First-principles data

| crystal | space group | system | method | result |
|---|---|---|---|---|
| ScGaN2 | P3m1, #156 | -1.5% uniaxial deformation along [1-100] | PET-MAD-S 1.6 (machine-learned potential) | strain energy Es 1.639 meV/atom; uniaxial stress (tension positive) -2.677 GPa |
| AlGa3P4 | P3m1 | +5.4% shear strain between [0001] and [1-100] | DFT (LDA) | strain energy Es 7.350 meV/atom; shear stress 2.162 GPa |
| In2SeS | Cm | -1% uniaxial strain along [010] | r2SCAN+D3(BJ) | strain energy Es 0.453 meV/atom; uniaxial stress (tension positive) -0.573 GPa |
| YCo2Ge2 | I4/mmm, #139 | (001)-plane biaxial strain: +3%, cell clamped out of plane | MACE-MPA-0 (machine-learned potential) | strain energy Es 22.73 meV/atom; average in-plane normal stress (+ tensile, − compressive) 7.150 GPa |
| In4Sb3P | Cm, #8 | +2% uniaxial deformation along [001] | BEEF-vdW | strain energy Es 2.142 meV/atom; uniaxial stress (tension positive) 1.028 GPa |
| Li2Ba2ZrS5 | C2/m | +1% biaxial strain in the (001) plane | r2SCAN+D3(BJ) | strain energy Es 1.512 meV/atom; average in-plane normal stress (+ tensile, − compressive) 1.040 GPa |
| B20 RuSi | - | +3% uniaxial deformation along [001] | DFT-PBEsol | strain energy Es 6.491 meV/atom; uniaxial stress (tension positive) 5.326 GPa |
| γ-GaSe | R3m | +3% shear strain between [11-20] and [1-100] | DFT (LDA) | strain energy Es 2.555 meV/atom; shear stress 1.151 GPa |
| BaYCuS3 | Cmcm, #63 | under +2.25% shear between [001] and [010] | DFT-PBEsol | strain energy Es 0.393 meV/atom; shear stress 0.262 GPa |
| Ba2LaTaO6 | R-3 | -2% biaxial strain in the (0001) plane | DFT-PBEsol | strain energy Es 8.609 meV/atom; average in-plane normal stress (+ tensile, − compressive) -4.208 GPa |
| Cs2LiTlCl6 | Fm-3m | +0.5% biaxial strain in the (001) plane | AM05 | strain energy Es 0.079 meV/atom; average in-plane normal stress (+ tensile, − compressive) 0.115 GPa |
| Cu2HgGeS2Te2 | C2 | +2% biaxial strain in the (010) plane, other dimensions held | DFT-PBEsol | strain energy Es 7.647 meV/atom; average in-plane normal stress (+ tensile, − compressive) 2.490 GPa |